First-principles data

compound; symmetry; case; method; volume [Å³/atom]
Nb3SeS3; P63/m; random alloy; DFT (r2SCAN); 20.1